Computed values

We ran r²SCAN+rVV10 on the reaction O-H* + WCl5 → O-WCl4* + HCl at a full inhibitor layer of acetic acid (bound by AcOH + OH* → C2H3O2* + H2O; 3.4 per nm²) on a-SiO2 with a surface OH coverage of 4.1 per nm² (1.45 nm² supercell) (remark: one patch of a glass that a learned potential made; the slab has a lower form) and found that its reacting H-Cl distance at the transition state is 1.34 Å, its reacting W-O distance at the transition state is 2.12 Å, its reacting O-H distance at the transition state is 1.65 Å and its reacting W-Cl distance at the transition state is 2.68 Å.